Task: estimate the r2SCAN result for a neutral Cu vacancy (site 4 of 4) in Pt₂NiCu₅ (space group Pmmm, No. 47) (32-atom cell).
Answer: mean outward shift of the defect site's first shell of neighbours -0.023 Å and largest shift of a host atom 0.030 Å

Q: What does r2SCAN give for a neutral Al vacancy (next to 8 Al, 2 Sc and 2 Ti) in ScTiAl₆ (space group P4/mmm, No. 123) (32-atom cell)?
A: The mean outward shift of the defect site's first shell of neighbours is -0.021 Å and the largest shift of a host atom is 0.085 Å.

Q: What does r2SCAN give for a neutral N vacancy (site 5 of 6) in Zr4TiNbN6 (space group P3m1) (48-atom cell)?
A: The mean outward shift of the defect site's first shell of neighbours is -0.006 Å and the largest shift of a host atom is 0.040 Å.

Q: What does HSE06 give for a neutral Mg vacancy in magnesium orthogermanate (space group Pbam, No. 55) (28-atom cell)?
A: The mean outward shift of the defect site's first shell of neighbours is 0.097 Å and the largest shift of a host atom is 0.342 Å.

Task: estimate the r2SCAN result for a neutral Mg-on-Cu antisite in MgYNiCu (space group F4̄3m, No. 216) (32-atom cell).
Answer: mean outward shift of the defect site's first shell of neighbours 0.094 Å and largest shift of a host atom 0.114 Å

Task: estimate the r2SCAN result for a neutral O vacancy (next to 4 Cd and 2 Zn) in Cd3ZnO4 (space group Cmmm) (32-atom cell).
Answer: mean outward shift of the defect site's first shell of neighbours -0.021 Å and largest shift of a host atom 0.234 Å

Q: What does PBEsol give for a neutral Yb vacancy in YbNiC₂ (space group Amm2, No. 38) (32-atom cell)?
A: The mean outward shift of the defect site's first shell of neighbours is 0.013 Å and the largest shift of a host atom is 0.053 Å.

Q: What does r2SCAN give for a neutral Rh-on-vanadium antisite in V₂RhC (space group P6₃/mmc, No. 194) (32-atom cell)?
A: The mean outward shift of the defect site's first shell of neighbours is 0.081 Å and the largest shift of a host atom is 0.082 Å.

Task: estimate the r2SCAN result for a neutral Ga-on-Sb antisite (site 3 of 3) in ordered Ga₀.₆Al₀.₄P₀.₄Sb₀.₆ (space group Cm, No. 8) (30-atom cell).
Answer: mean outward shift of the defect site's first shell of neighbours -0.147 Å and largest shift of a host atom 0.187 Å

Q: What does r2SCAN give for a neutral Fe vacancy (site 1 of 3) in Ti4Fe3Pd (space group P4/mmm) (32-atom cell) (remark: doubtful)?
A: The mean outward shift of the defect site's first shell of neighbours is -0.041 Å and the largest shift of a host atom is 0.041 Å.

Task: estimate the r2SCAN result for a neutral Bi-on-Te antisite (site 3 of 4) in MnBi₂Te₄ (space group P1̄, No. 2) (28-atom cell) (remark: not the ground state).
Answer: mean outward shift of the defect site's first shell of neighbours 0.000 Å and largest shift of a host atom 0.168 Å

Q: What does r2SCAN give for a neutral Y-on-Mg antisite (4-fold site) in Mg4YCu2 (space group R-3m) (28-atom cell)?
A: The mean outward shift of the defect site's first shell of neighbours is 0.115 Å and the largest shift of a host atom is 0.199 Å.